Calculated properties

Within HSE06 ΔSCF on r²SCAN+rVV10 geometries, an O atom (bonded to H and C; donating an H bond to O) of intact adsorbed HCOOH on pristine am-InGaZnO4 surface (θ = 0.86 nm⁻²) (remark: its lab check passed, but had no case like this; one small patch, and a learned potential made the glass; at best metastable, as a reacted form is lower) is found to have a core-level O 1s binding energy (from the vacuum level of the adsorbate-free surface, calibrated to one measured line) of 539.84 eV and a core-level O 1s binding-energy shift (relative to the substrate's own line) of 3.79 eV.
the O interstitial at the Σ9 [1-10](114) symmetrical tilt boundary in bcc Mo (coverage of 1 O per 0.21 nm² of grain boundary, strained in tension perpendicular to the boundary at 0 K without Poisson contraction, 36-site bicrystal supercell with a smallest lateral dimension of 4.5 Å and boundaries separated by 14 Å) was studied in RPBE (remark: not checked against measurements; the boundary with O rearranged before its highest stress), where its change in the ideal tensile strength from the clean boundary's equals -19.8 %.
A surface W atom (bonded to 10 W, and to As of the adsorbate; 0.1 Å above the adsorbate-free surface's top heavy atom) beside reacted AsH3 (split into As (on W) and 3 × H (on W)) on pristine W(110) (θ = 0.88 nm⁻²) was studied in RPBE ΔSCF on r²SCAN+rVV10 geometries (remark: its lab check passed, but had no case like this; other products may be lower), where its core-level W 4f7/2 binding energy (from the Fermi level, calibrated to one measured line) equals 31.25 eV and its core-level W 4f7/2 binding-energy shift (relative to the substrate's own line) equals -0.14 eV.
Within ωB97M-V/SMD//B3LYP-D4, the aqueous cleavage of the Si-N bond of Si(OH)2-NH in the ring Si(OH)2NH(SiH2NH)3 (a cluster model of silicon nitride) by water (extra explicit H2O: 3, medium: pure water, mechanism: associative) (remark: this method missed its lab check) is found to have an electronic energy of the product complex relative to the separated reactants of -67.4 kJ/mol.
removal of one neutral hydrogen atom from GaH2(OH2)⁺ in vacuum to leave GaH(OH2)⁺ was studied in ωB97M-V//ωB97X-D3(BJ) (remark: not checked against measurements), where its dissociation energy at 0 K equals 3.37 eV.
A C atom (bonded to 3 H and C; 2.7 Å above the adsorbate-free surface's top heavy atom) of intact adsorbed AlEt3 on bare TiSi2 (001) substrate (C54 phase) (θ = 0.64 nm⁻²) was studied in PBEsol ΔSCF on r²SCAN+rVV10 geometries (remark: not checked against measurements; the thin slab distorts; the surface is metastable, as it has a lower form), where its core-level C 1s binding-energy shift (relative to C bonded to 3 H and C in gaseous AlEt3, after adding the adsorbate-free surface's work function) equals -1.58 eV.
Within LAK on r²SCAN geometries, an In atom (with a share of the trapped electrons; neighbours O at 2.07, 2.16, 2.25 and 2.55 Å; nearest metal Ga at 2.57 Å; 5.26 Å from the defect) at interstitial H (charge -1; as a hydroxyl; nearest metals In at 2.6 Å, Ga at 2.7 Å, In at 2.7 Å, In at 3.1 Å and Zn at 3.2 Å) in non-crystalline In–Ga–Zn oxide with [In]:[Ga]:[Zn] = 10:1:1 (remark: such values missed their lab check, which had only other elements; a learned potential made the glass; metals trap two of the electrons, and in HSE06 such forms are almost never as stable as charge +1; includes a lasting rearrangement of the glass) is found to have a quadrupole coupling C_Q of ¹¹⁵In of -373 MHz and a field-gradient asymmetry η of 0.48.
Within B2GP-PLYP-D3(BJ)//ωB97X-D3(BJ), gaseous Si2 (name: disilicon) is found to have an adiabatic ionization energy of 7.78 eV and an adiabatic electron affinity of 2.01 eV.
Within PBEsol, the Σ9 (114)[1-10] symmetric tilt grain boundary in rock-salt MgO (remark: not checked against measurements) is found to have a grain boundary energy of 2.267 J/m².
monoclinic P21/c Hf0.5Zr0.5O2 co-doped with Al (6.25%) and Ta (6.25%) on the cation sublattice (unstressed, disorder represented by a single Hf14Zr14Al2Ta2O64 quasirandom cell) was studied in r²SCAN+rVV10, where its monoclinic angle equals 98.9 degrees and its volume per cation site equals 34.17 Å³.
A Sb atom (bonded to 3 Ga at 2.61 to 2.68 Å; 2.1 Å into the GaSb from the interface) in a stack of Al2O3 on GaSb(001) with Ga termination was studied in HSE06 (remark: one small model of the interface), where its intrinsic-atomic-orbital (IAO) charge of Sb (ground state) equals 0.13 e.
Within scalar-relativistic r²SCAN, an isolated pair of neutral Ca and Rh atoms (lowest electronic state found, relative to the separate atoms) (remark: not checked against measurements) is found to have an interaction energy (0.25 Å apart) of 9396.5 eV, an interaction energy (0.3 Å apart) of 6266.8 eV, an interaction energy (0.35 Å apart) of 4244.6 eV, an interaction energy (0.4 Å apart) of 2954.3 eV, an interaction energy (0.45 Å apart) of 2127.0 eV and an interaction energy (0.5 Å apart) of 1569.7 eV.